First-principles data

Q: What does LDA give for AuCuSn₂ (010) in Pnnm (14.4 Å thick film)?
A: The work function φ is 4.56 eV.

Q: What does r²SCAN give for Au (111) (9.6 Å thick film)?
A: The work function φ is 5.21 eV.
Measurements on it find a work function of 5.31 eV (fcc, (111) face).

Q: What does r²SCAN give for the point defect Bi_Te in a sheet of HfTe₂ (1 of 24 replaced)?
A: The work function φ is 4.96 eV.

Q: What does r²SCAN give for BaPb₃ (0001) in R-3m (22.9 Å thick film)?
A: The work function φ is 3.12 eV.

Q: What does PBE give for PdSeS (100) in Pca2₁ (5.7 Å thick film)?
A: The work function φ is 4.88 eV.

Q: What does LDA give for TiNbGe₂ (100) in Cmmm (7.2 Å thick film)?
A: The work function φ is 4.30 eV.

Task: estimate the PBE result for Heusler Ni₂MnSn (110) (8.6 Å thick film).
Answer: work function φ 4.39 eV

Task: estimate the PBE result for LaPd₂Sb₂ (100) in P4/nmm (9.2 Å thick film).
Answer: work function φ 4.08 eV

Q: What does PBE give for WGeSi (110) in I4mm (9.2 Å thick film)?
A: The work function φ is 4.34 eV.

Q: What does r2SCAN+SOC give for CaPtGa (010) in Pnma (4.4 Å thick film)?
A: The work function φ is 2.65 eV.

Q: What does PBE give for a thin (001)-oriented layer of NiGe (thickness ~9 Å, Al replacing the outermost Ge atoms)?
A: The work function φ is 4.01 eV.

Task: estimate the PW91 result for the (110) surface of FePtGa2 in P4/mmm (4.2 Å film) (remark: doubtful).
Answer: work function φ 4.60 eV

Task: estimate the PBE+D3(BJ) result for a 2D sheet of TaSnS₂Se₂ in P2/m (thickness of 2 layers).
Answer: work function φ 5.35 eV

Q: What does PBEsol give for the point defect Bi_Se in a sheet of GaSe (1 of 18 replaced) (remark: doubtful)?
A: The work function φ is 5.46 eV.

Q: What does r²SCAN give for NbWO₄ (100) in Cmmm (3.5 Å thick film)?
A: The work function φ is 5.99 eV.

Q: What does r²SCAN give for Ti₃Ag (111) in Pm-3m (11.7 Å thick film)?
A: The work function φ is 4.23 eV.